DFT results

Within BEEF-vdW on rescaled rev-vdW-DF2 geometries, Rh substituting for one Si atom at a depth of 1.9 Å in Si-terminated PtSi(011) (axis convention b < a < c) (remark: the same calculation in rev-vdW-DF2 missed its lab check on pure metals) is found to have a Rh_Si defect formation energy with chemical potentials from solid Rh and solid Si of 1.29 eV and a segregation energy E_seg with respect to the same type of site at a depth of 5.1 Å (negative if this site is favoured) of -0.13 eV.
Pt in place of one Ni atom in the top plane of the ferromagnetic Ni(111) surface was studied in rev-vdW-DF2 (remark: this method missed its lab check on pure metals), where its substitution energy of Pt for Ni relative to solid Pt and ferromagnetic bulk Ni equals -0.51 eV and its segregation energy E_seg with respect to the same type of site at a depth of 4.0 Å (negative if this site is favoured) equals -0.40 eV.
Ta_Si defect 0.5 Å beneath the Si/Ti-terminated (131) surface of C54 TiSi2 (a < b < c setting) was studied in rev-vdW-DF2 (remark: this method missed its lab check on pure metals), where its Ta_Si defect formation energy with chemical potentials from solid Ta and solid Si equals 0.58 eV and its segregation energy E_seg with respect to the same type of site at a depth of 4.6 Å (negative if this site is favoured) equals -0.95 eV.
Within BEEF-vdW on rescaled rev-vdW-DF2 geometries, Sc-doped stepped Ru(10-15) (one dopant atom on the Ru site 3.9 Å below the surface) (remark: the same calculation in rev-vdW-DF2 missed its lab check on pure metals) is found to have a Sc_Ru defect formation energy with chemical potentials from solid Sc and solid Ru of -0.61 eV.
Br substituting for one Ti atom at a depth of 3.1 Å in Si/Ti-terminated TiSi(210) (lattice parameters b < c < a, Br relaxed off-site) was studied in rev-vdW-DF2 (remark: this method missed its lab check on pure metals), where its energy to replace one titanium atom with bromine, referred to gaseous HBr less half a molecule of H2 and to solid titanium equals 4.44 eV and its segregation energy E_seg with respect to the same type of site at a depth of 5.1 Å (negative if this site is favoured) equals -1.18 eV.
Within r2SCAN, In substituting for Mo in amorphous MoN (averaged over the different sites) (remark: not checked against measurements; a learned potential made the glass) is found to have a substitution energy with bulk In and bulk Mo as reference states of 2.32 eV.
H occupying a single Si vacancy 4.2 Å below the MnP-type RhSi(011) surface with Si termination (b<a<c, H to one side of the vacancy, vacancy creation included) was studied in r2SCAN+rVV10 on rescaled rev-vdW-DF2 geometries (remark: the same calculation in rev-vdW-DF2 missed its lab check on pure metals), where its substitutional formation energy of H on the Si site relative to ½ H2(g) and bulk Si equals 2.62 eV.
Au substituting for W in amorphous Ta40W35Si25 (averaged over the different sites) was studied in PBEsol on r2SCAN geometries (remark: not checked against measurements; a learned potential made the glass; only 2 sites gave a value), where its substitution energy with bulk Au and bulk W as reference states equals 0.23 eV.
Mn in place of one Ti atom 4.2 Å below the TiN(100) surface was studied in RPBE on rescaled rev-vdW-DF2 geometries (remark: the same calculation in rev-vdW-DF2 missed its lab check on pure metals), where its substitution energy E_sub (references: gas-phase Mn atom, bulk solid Ti) equals -0.14 eV.
a single Pd dopant replacing a host atom 1.8 Å under the Rh(100) surface was studied in BEEF-vdW on rescaled rev-vdW-DF2 geometries (remark: the same calculation in rev-vdW-DF2 missed its lab check on pure metals), where its Pd_Rh defect formation energy with chemical potentials from solid Pd and solid Rh equals 0.37 eV and its segregation energy E_seg with respect to the same type of site at a depth of 3.7 Å (negative if this site is favoured) equals 0.07 eV.
Ni substituting for one Al atom at a depth of 2.9 Å in Al-terminated NiAl(100) was studied in rev-vdW-DF2 (remark: this method missed its lab check on pure metals; the clean slab may be magnetic), where its substitutional formation energy referenced to ferromagnetic solid Ni and to solid Al equals 0.76 eV.
Within BEEF-vdW on rescaled rev-vdW-DF2 geometries, Zr substituting for one Ti atom at a depth of 3.8 Å in Si/Ti-terminated Ti5Si3(0001) (remark: the same calculation in rev-vdW-DF2 missed its lab check on pure metals) is found to have a Zr_Ti defect formation energy with chemical potentials from solid Zr and solid Ti of 0.71 eV.
Within RPBE on r2SCAN geometries, Pd substituting for W in amorphous W36Si14N50 (averaged over the different sites) (remark: not checked against measurements; a learned potential made the glass; the glass settled further at some sites) is found to have a substitution energy with bulk Pd and bulk W as reference states of 0.25 eV.
a single Nb dopant replacing a host atom 4.6 Å under the Mo(100) surface was studied in RPBE on rescaled rev-vdW-DF2 geometries (remark: the same calculation in rev-vdW-DF2 missed its lab check on pure metals), where its Nb_Mo defect formation energy with chemical potentials from solid Nb and solid Mo equals -0.21 eV.
Pt substituting for Ta in amorphous TaB2 (averaged over the different sites) was studied in RPBE on r2SCAN geometries (remark: not checked against measurements; a learned potential made the glass), where its substitution energy with bulk Pt and bulk Ta as reference states equals 1.70 eV.
Rh substituting for one Co atom at a depth of 0.2 Å in Al/Co-terminated CoAl(110) was studied in r2SCAN+rVV10 on rescaled rev-vdW-DF2 geometries (remark: the same calculation in rev-vdW-DF2 missed its lab check on pure metals; the slab may have a lower magnetic state), where its substitution energy of Rh for Co relative to solid Rh and ferromagnetic bulk Co equals -1.42 eV and its segregation energy E_seg with respect to the same type of site at a depth of 4.1 Å (negative if this site is favoured) equals -0.43 eV.
Ge substituting for Cu in amorphous Cu50Ta50 (averaged over the different sites) was studied in RPBE on r2SCAN geometries (remark: not checked against measurements; a learned potential made the glass; only 2 sites gave a value), where its substitution energy with bulk Ge and bulk Cu as reference states equals -0.59 eV.
the Nb_Si defect 0.6 Å beneath the Ni-terminated (100) surface of δ-Ni2Si (axis convention b < a < c) was studied in BEEF-vdW on rescaled rev-vdW-DF2 geometries (remark: the same calculation in rev-vdW-DF2 missed its lab check on pure metals; the clean slab may be magnetic), where its Nb_Si defect formation energy with chemical potentials from solid Nb and solid Si equals 1.78 eV.
Within r2SCAN+rVV10 on rescaled rev-vdW-DF2 geometries, Ir substituting for one Si atom at a depth of 4.4 Å in Co/Si-terminated CoSi(100) (remark: the same calculation in rev-vdW-DF2 missed its lab check on pure metals; the slab may have a lower magnetic state; the clean slab may be magnetic) is found to have an Ir_Si defect formation energy with chemical potentials from solid Ir and solid Si of 2.77 eV.
a single Pd dopant replacing a host atom 4.4 Å under the W(110) surface was studied in r2SCAN+rVV10 on rescaled rev-vdW-DF2 geometries (remark: the same calculation in rev-vdW-DF2 missed its lab check on pure metals), where its Pd_W defect formation energy with chemical potentials from solid Pd and solid W equals 1.40 eV.
Nb substituting for Ti in amorphous Ti47N33O20 (averaged over the different sites) was studied in RPBE on r2SCAN geometries (remark: not checked against measurements; a learned potential made the glass), where its substitution energy with bulk Nb and bulk Ti as reference states equals 1.14 eV.
Within r2SCAN+rVV10 on rescaled rev-vdW-DF2 geometries, S in place of one Co atom in the top plane of the Co/Si-terminated CoSi2(110) surface (S relaxes off the site) (remark: the same calculation in rev-vdW-DF2 missed its lab check on pure metals) is found to have a substitutional incorporation energy of S from H2S gas, with H2 released and the displaced Co placed in ferromagnetic solid Co of -0.31 eV and a segregation energy E_seg with respect to the same type of site at a depth of 3.8 Å (negative if this site is favoured) of -2.29 eV.
substitutional Ir on the Si site 2.3 Å below the Mo/Si-terminated (110) surface of tetragonal MoSi2 was studied in RPBE on rescaled rev-vdW-DF2 geometries (remark: the same calculation in rev-vdW-DF2 missed its lab check on pure metals), where its Ir_Si defect formation energy with chemical potentials from solid Ir and solid Si equals 2.15 eV and its segregation energy E_seg with respect to the same type of site at a depth of 4.5 Å (negative if this site is favoured) equals -0.58 eV.
Sn substituting for Nb in amorphous NbN (averaged over the different sites) was studied in PBEsol on r2SCAN geometries (remark: not checked against measurements; a learned potential made the glass), where its substitution energy with bulk Sn and bulk Nb as reference states equals 3.75 eV.